DFT results

When the initially bare GaN(10-10) surface at HF coverage of 9.1 nm⁻² (0.99 nm² surface cell) is calculated with r2SCAN+rVV10 (remark: a rebuilt layer, which a real surface needn't reach), the q_N from Bader analysis before modification, averaged over surface N that will bond to 1 added H is -1.59 e, the q_N from Bader analysis, averaged over surface N with 1 bonded added H, after modification is -1.51 e, the avg. N-Ga back bond length, surface before modification, intact bonds, surface N with 1 added H is 1.858 Å and the average backbond length to Ga after the modification for surface N bound to 1 of the added H (intact backbonds only) is 1.929 Å. When the aqueous cleavage of the Sn-O bond of Sn(OH)3-OZn(OH)(H2O)2 (a cluster model of an oxide of In, Ga, Zn or Sn, such as IGZO or ITO) by HF with H3O⁺ (3 extra explicit H2O, [preassociated etchant] = 1 M, via initial coordination of the entering group to the metal) is calculated with r2SCAN-D4/SMD//B3LYP-D4 (remark: this method missed its lab check; the change with temperature is unreliable; the metal has fewer neighbors than in many solids, so may react far more easily than its film; the metal may hold too few waters; ωB97M-V's barriers on metals are below measured ones; forms with a further bridge, which can be much lower, were left out), the log10(k_Eyring/s⁻¹) per bond at 80 °C with 1 mol/L pre-associated etchant is 8.0.